Simulation summary

1. Mg₂SiGe₂ (Cm): PET-OMat-S (machine-learned potential) (remark: doubtful: it relaxed to a cell whose proportions differ from the given one's by over 8%) lowest optical phonon at the zone centre (negative if imaginary) 54.80 cm⁻¹
2. Sr₂MgZn (P4/mmm): PBEsol lowest optical phonon at the zone centre (negative if imaginary) 79.82 cm⁻¹
3. YGa4N5 (I4/m), on the lattice of ScGa4N5: r2SCAN lowest optical phonon at the zone centre (negative if imaginary) -124.2 cm⁻¹, mean electronic relative permittivity 7.571, long-wavelength refractive index (mean over directions) 2.752
4. VP2 (C2/m): PBEsol lowest optical phonon at the zone centre (negative if imaginary) 221.0 cm⁻¹
5. Cs₃F₂Br (P3̄m1): PBEsol lowest optical phonon at the zone centre (negative if imaginary) 37.53 cm⁻¹, mean electronic relative permittivity 2.614, long-wavelength refractive index (mean over directions) 1.617, birefringence (extraordinary less ordinary index) 0.017
6. Li₂CaI₄ (Cmmm): r2SCAN lowest optical phonon at the zone centre (negative if imaginary) 34.60 cm⁻¹, mean electronic relative permittivity 3.636, long-wavelength refractive index (mean over directions) 1.907
7. CsCdP (P6₃/mmc): PBEsol+D3(BJ) lowest optical phonon at the zone centre (negative if imaginary) 45.49 cm⁻¹
8. Sc₃In₃YN₇ (R3m): r2SCAN lowest optical phonon at the zone centre (negative if imaginary) 61.95 cm⁻¹, lattice thermal conductivity across the c axis at 300 K 10.04 W/(m K)